Task: estimate the PBE+D3(BJ) result for ordered WS0.75Se1.25 in P3m1 (P3m1 order with 15% unlike pairs).
Answer: energy relative to the P3m1 ordering with 30% unlike pairs 2.146 meV per atom